First-principles data

r2SCAN+rVV10 gives CdBiO2Br (Amm2, no. 38) a magnetic moment per atom of 0.00 μB per atom.